crystal; symmetry; system; functional; remark; result; experimental value
orthorhombic Ti4CoAl7; Imm2; -; SevenNet-l3i5 (machine-learned potential); -; volume 15.3 Å³/atom; -
wurtzite GaN; P63mc; at 6 GPa; GW (G0W0 from PBE); -; theoretical smallest direct gap 3.110 eV; GaN (P63mc) at ambient pressure: band gap 3.4 eV (bulk)
Bi2S3; -; sheet, -1% biaxial strain in its plane; DFT (PBEsol); doubtful; hole mass (harmonic mean over directions) 0.531 m_e; -
monoclinic SnSi4Ge5; Cm; -; PET-OMAD-S (machine-learned potential); -; lowest optical phonon at the zone centre (negative if imaginary) 52.67 cm⁻¹; -